formula, system, functional, bond angle ∠(C–Ru–C) [degrees], smallest C-Ru-allyl angle [degrees], largest C-Ru-allyl angle [degrees]
gaseous Ru(allyl)Br(CO)2⁻, "doublet, anion of: (allyl)bromodicarbonylruthenium", ωB97X-D3(BJ), 92, 101, 133